First-principles data

formula  symmetry  case  method  remark  result
reaction IrO(Cp)* → IrO* + (Cp)* on Ir(211)  -  -  harmonic transition-state theory on RPBE//rev-vdW-DF2  no saddle, as the path falls straight to the products  base-10 logarithm of the forward reaction rate constant in s⁻¹ at 200 °C 12.9; base-10 logarithm of the forward reaction rate constant in s⁻¹ at 300 °C 12.8; base-10 logarithm of the forward reaction rate constant in s⁻¹ at 400 °C 12.8; log10 of the reverse rate constant in s⁻¹ at 300 °C, per site at unit coverages 2.0
amorphous In-Ga-Zn oxide (In:Ga:Zn = 4:1:1)  -  Ga atom (bonded to 4 O; to 5 O without the defect; 2.85 Å from the defect) at an O vacancy (charge 0; the missing O was bonded to 2 In and 1 Ga; nearest metals In at 1.6 Å, In at 1.8 Å, Ga at 2.8 Å, In at 3.2 Å and In at 3.9 Å)  LAK on r²SCAN geometries  such values missed their lab check; a learned potential made the glass; includes a lasting rearrangement of the glass  C_Q(⁷¹Ga) 26.2 MHz
gas-phase reaction SnCl4(PMe3) → SnCl4 + PMe3  -  -  PBE0-D3(BJ)  not checked against measurements  bond dissociation energy at 298 K (as an enthalpy) 95.0 kJ mol⁻¹; reaction entropy at a temperature of 298 K and a pressure of 1 bar 158 J/(mol K)
Zr5Sn4  P6_3/mcm  r2SCAN lattice parameters and atomic positions  r²SCAN + Boltzmann transport with a constant mean free path  this method missed its lab check; the bands' parts of the mean Hall coefficient nearly cancel, so unequal scattering could change even its sign; so anisotropic that a polycrystal's value can lie far from the mean  ordinary Hall coefficient for B ∥ a and ωcτ ≪ 1 at 295 K (RH < 0 for electrons) 1.92 ×10⁻¹⁰ m³/C; 295 K low-field ordinary Hall coefficient (B along c, electrons negative, holes positive) 6.54 ×10⁻¹⁰ m³/C; directionally averaged low-field Hall coefficient R0 at T = 295 K 3.46 ×10⁻¹⁰ m³/C
stepped silicon (001)-(2×1) surface, nonrebonded SB edge structure, all other surface sites capped by H  -  reaction CH3* + H* → CH4(g) (recombinative desorption) at two neighbouring atoms of a step's edge (Ge-CH3 and Ge-H), 4.73 nm² simulation cell  r²SCAN+rVV10  not checked against measurements; a state with two lone dangling bonds may have a lower, spin-polarized form; its electronic state is in doubt  reaction energy with products at infinite separation 1.26 eV; pre-desorption reaction energy (to adsorbed products) 1.12 eV; energy of desorption of the gaseous product 0.14 eV
gas-phase reaction Al(CH2CHCH2)(N(CH3)2)2 → AlH(CH2CHCH2)(N(CH3)2) + CH3NCH2  -  -  r²SCAN-D4//PBE0-D3(BJ)  the same calculation in ωB97M-V missed its lab check on main-group barriers; the saddle lies below the separated products  one-step enthalpy of activation, 298 K 153.7 kJ mol⁻¹
amorphous HfO2 surface with an OH density of 6.7 nm⁻²  -  hexafluoroacetylacetone (enol) adsorbed, 10 Pa gas pressure, 1.19 nm² cell  transition-state theory on HSE06-D3(BJ)//r²SCAN+rVV10  not checked against measurements; one patch of a glass that a learned potential made  log10 θeq of the intact molecule at 250 °C, neglecting reactions -4.4
vacuum-separated ZrO2 (100) slab containing 6 cation layers and constructed from the monoclinic structure (space group P21/c)  -  2 × (O → 2 F) per face per cell, cell area 28 Å²  r²SCAN+rVV10  not checked against measurements  ⟨d_bond⟩ in cation layer 1 from the surface (both faces averaged) 2.117 Å; ⟨d_bond⟩ in cation layer 2 from the surface (both faces averaged) 2.157 Å; ⟨d_bond⟩ in cation layer 3 from the surface (both faces averaged) 2.142 Å
amorphous Ti35Al15N50 with one added Al atom  -  seeded in the largest open-volume sites and relaxed, site-averaged  r²SCAN  a learned potential made the glass  Bader charge of Al at rest 2.38 e; Bader atomic volume of Al in the relaxed resting position 4.3 Å³; Al magnetic moment at the energy minimum 0.0 μB; shortest interatomic distance from Al after relaxation 1.86 Å
amorphous WO3 slab model of tungsten native oxide with 4.1 OH/nm² relative to an amorphous SiO2 slab with 4.1 OH/nm²  -  initial uptake of (ethylcyclopentadienyl)(pyrrolyl)ruthenium with no inhibitor, gas-phase precursor at a pressure of 10 Pa  transition-state theory on HSE06-D3(BJ)//r²SCAN+rVV10 (no better than guessing on published processes)  r2SCAN+rVV10 missed its lab check on sticking probabilities; first steps on ideal surfaces, not a film's selectivity; one patch of a glass that a learned potential made; the slab has a lower form; this approach missed its lab check on selectivity; uptake on SiO2 is rough  log10(rate on oxidised W / rate on SiO2) at 350 °C 4.4
neutral Li atom interacting with a neutral Sc atom in vacuum  -  lowest-energy state found, with respect to the isolated atoms  scalar-relativistic PBE0  not checked against measurements  pair potential V(r) at r = 0.07 Å 8111.4 eV; pair potential V(r) at r = 0.1 Å 4818.3 eV; pair potential V(r) at r = 0.125 Å 3404.0 eV; pair potential V(r) at r = 0.15 Å 2534.2 eV; pair potential V(r) at r = 0.2 Å 1547.0 eV; pair potential V(r) at r = 0.25 Å 1009.5 eV
a shorted capacitor of wurtzite Al0.67Sc0.33N (0001) between TiN(001) electrodes  -  8 cation planes thick, ordered alloy with zigzag chains of the rarer cation, rock-salt TiN strained to fit the film, abrupt single-domain model, at the interface that the polarization points toward  r²SCAN+rVV10  not checked against measurements; the electrode is strained by up to 5.6%  d(outermost film cations–first electrode plane) 2.31 Å; buckling of the interfacial electrode plane 0.44 Å; areal charge density σ of the nearer electrode half from Bader analysis -3.42 e/nm²; mean Bader charge on the outermost nitrogen atoms of the film -2.23 e; maximum height of the film's N atoms above its outermost cation plane -0.37 Å
rutile MgF2  P42/mnm  Mo on Mg's site, with the pure elements as reservoirs  HSE06  a hybrid suits this metal reservoir poorly; not checked against measurements  formation energy in the -2 charge state with the Fermi level at the valence band maximum 25.69 eV
gas-phase dissociative ionization e⁻ + CoMe2 → CoMe⁺ + CH3 + 2 e⁻  -  -  ωB97M-V//ωB97X-D3(BJ)  not checked against measurements  thermodynamic threshold energy at 0 K 9.72 eV
perovskite CaTiO3 supercell of 8 formula units with 2 Ti replaced by Al and 1 O removed  -  energetically preferred among sampled configurations, mechanically free, P1 structure  r²SCAN+rVV10  not checked against measurements  Ti effective coordination number 6; largest deviation of Ti from its ideal lattice site 0.05 Å; average Al bond length 1.841 Å; minimum first-shell bond length R_min of Al 1.752 Å; Al effective coordination number 4.9; largest deviation of Al from its ideal lattice site 0.19 Å
bixbyite In2O3  Ia-3  C on O's site next to F on O's site, in its lowest form at each charge  DD-r²SCAN  not checked against measurements  defect relaxation volume in charge state +1 at EF = E_VBM 6.7 Å³; relaxation volume in charge state +1 with the Fermi level at the conduction band minimum 12.4 Å³; biaxial strain coefficient of the defect formation energy ((001) plane, tensile positive), lowest value over all orientations, charge state +1, Fermi energy at the valence-band edge -185 meV/%; largest (most positive) strain derivative of the formation energy among defect orientations, (001) biaxial tension, charge state +1, Fermi level at the valence band maximum 99 meV/%; dE_f/dε for uniaxial stress ∥ [110] (ε > 0 in tension, q = +1, EF = E_VBM, min. over orientations) -118 meV/%; maximum strain derivative of the defect formation energy over orientations, uniaxial tension along [110], charge state +1, Fermi level at the VBM 69 meV/%
P in place of one Si atom 2.6 Å below the Si/Ti-terminated Ti5Si3(0001) surface  -  -  r²SCAN+rVV10 on rescaled rev-vdW-DF2 geometries  the same calculation in rev-vdW-DF2 missed its lab check on pure metals; the slab may have a lower magnetic state  E_form(P_Si) with respect to PH3(g) − 3/2 H2(g) and solid Si -1.20 eV; energy of segregation from the corresponding site 5.1 Å deep to this site (negative if favorable) 0.02 eV
β-gallium(III) oxide  -  niobium at the gallium position (Nb_Ga), 4i site, CN = 6 (O), mean d = 2.00 Å  r²SCAN with HSE06 band edges  a lower state may be missing; such peaks were too low in GaN  luminescence band maximum for radiative capture of a hole by the defect with charge +1 2.08 eV
neutral Mg atom interacting with a neutral Y atom in vacuum  -  pair potential normalized to the Coulomb repulsion of the bare nuclei, lowest electronic state obtained  scalar-relativistic r²SCAN  not checked against measurements  screening function of the repulsive pair potential at 3 Å -0.000113
bare (110)-oriented tantalum surface  -  ordered monolayer of the thiol C2H6S (R-SH → RS* + ½ H2, R = ethyl), surface density 5.21 molecules per nm², 2 in each cell  r²SCAN+rVV10 on rev-vdW-DF2 geometries  this kind of calculation missed its lab check; such changes were mostly too negative  change in work function after coating (Δφ) -2.70 eV
Co (0001), bare  -  reaction Mo(C6H6)2 → C12H11Mo* + H* (by C-H scission), 10 Pa gas pressure, 0.84 nm² cell  transition-state theory on r²SCAN+rVV10  this method missed its lab check on sticking probabilities; a higher saddle may lie on the way; a structure isn't fully relaxed; crowded by its periodic images  lg of the reactive collision probability at the surface at 250 °C 0.0
the gas-phase dissociative ionization e⁻ + CH2NH2 → NH2CH + H⁺ + 2 e⁻  -  parent molecule: aminomethyl radical  r²SCAN-D4//ωB97X-D3(BJ)  not checked against measurements  thermodynamic threshold energy at 0 K 16.94 eV
zincblende boron phosphide  -  tantalum at the boron position (Ta_B), defect charge +2, Ta relaxes away from the ideal site  PBEsol  from a small supercell, whose images affect the defect strongly  Ta self-force constant along the softest principal axis 10.3 eV/Å²; on-site force constant of Ta along the intermediate principal axis 31.8 eV/Å²; on-site spring constant k_max of tantalum in the direction of greatest stiffness 31.8 eV/Å²
amorphous SiO2 surface with an OH density of 4.1 nm⁻²  -  inhibitor layer of butylamine (bound by BuNH2 + OH* → C4H10N* + H2O), 1.45 nm² periodic slab model  r²SCAN+rVV10  this method missed its lab check on layers' densities and losses; one patch of a glass that a learned potential made; the full layer is unfavourable at 200 °C and 100 Pa; the slab has a lower form; this layer may not form  coverage at saturation, defined by site exhaustion or by further molecules gaining over 0.6 eV less than the first 3.4 molecules per nm²
a-GaZnO (Ga:Zn = 5:1)  -  O atom (bonded to 2 Ga and 1 Zn; 3.93 Å from the defect) at interstitial H (charge -1; as H on metal; nearest metals Ga at 1.7 Å, Ga at 2.0 Å, Ga at 2.2 Å, Ga at 2.7 Å and Ga at 2.9 Å)  LAK on r²SCAN geometries  such values missed their lab check; a learned potential made the glass; usually not the lowest form at this charge  electric quadrupole coupling constant C_Q of the O-17 nucleus 4.48 MHz
silicon carbide  F-43m  (111)[11-2] shear loading, all other σij = 0  r²SCAN  this method missed its lab check; another distortion may set in much earlier  theoretical shear strength at the first true-stress peak 33.1 GPa; ratio of ideal shear strength to shear modulus 0.199
diamond cubic silicon  Fd-3m  substitutional cadmium atom (Cd_Si), charge 0, spin 1, about C3v symmetry, nucleus: Si with 4 Si at 2.31 to 2.36 Å, 2.31 Å from the atom with the most spin, mean of 3 alike  DD-PBE0 on HSE06 geometries  the ground state is unsure; the isotropic part lacks core polarization  ²⁹Si isotropic hyperfine coupling constant 3.04 MHz; ²⁹Si dipolar hyperfine coupling T (A∥ = a_iso + 2T) -0.71 MHz
monoclinic (P21/c) Hf0.5Zr0.5O2 with Ca on 6.25% of the cation sites and compensating vacancies on 3.12% of the O sites  -  stress-free, one quasi-random Hf15Zr15Ca2O62 cell  PBEsol  not checked against measurements  shortest pseudocubic lattice parameter 5.128 Å; intermediate pseudo-cubic cell parameter 5.208 Å; longest pseudocubic lattice parameter 5.297 Å
strontium-doped ZrO2 in the polar Pca2_1 phase, Sr on 3.12% of cation sites with compensating V_O on 1.56% of O sites  -  (001) epitaxial film, +2% biaxial strain, alloy modeled by one Zr31SrO63 SQS  r²SCAN+rVV10  not checked against measurements  theoretical bandgap (counting any defect levels) 3.88 eV
regular Al-O bond near the interface of Al2O3 on Ga-terminated GaAs(001)  -  1.2 Å into the amorphous Al2O3 from interface 1, the upper cation-terminated (001) face of GaAs against Al2O3, total charge 0, reaction: Al-O + H2O → Al-OH + H-O  r²SCAN  one path at one site in one model; only H's modes are counted; not checked against measurements  zero-point energy contribution to the forward reaction barrier for hydrogen (¹H) -0.148 eV; ZPE(TS) − ZPE(initial state), D isotope -0.105 eV; ΔZPE of the reverse barrier with hydrogen -0.135 eV; zero-point contribution to the barrier of the back reaction with deuterium -0.095 eV; ZPE correction to ΔE_rxn with ordinary hydrogen (protium) -0.013 eV; zero-point energy correction to the reaction energy, with deuterium -0.009 eV
2H-MoSe2  P63/mmc  As on Se's site  DD-RSH-CAM  may be too deep; this method missed its lab check  (0/-) charge transition level above the VBM 0.20 eV; (0/-) charge transition level below the CBM 1.18 eV
CaZn5  P6/mmm  -  RPBE + Boltzmann transport  the same calculation in r2SCAN missed its lab check  electrical resistivity due to phonon scattering at 373 K, current along a 23.3 μΩ·cm; phonon-limited electrical resistivity along c at 373 K 15.0 μΩ·cm; average electrical resistivity over crystal directions at 373 K, phonon scattering only 19.7 μΩ·cm